First-principles data

At the DFT (r2SCAN) level, BaSrRu2O6 (space group Fm-3m) shows a mean density of states in a window of roughly ±0.2 eV centred on E_F of 0.266 states/eV per atom, a spin polarization near E_F of -57.62 % and a maximum site-projected spin moment of 1.433 Bohr magnetons.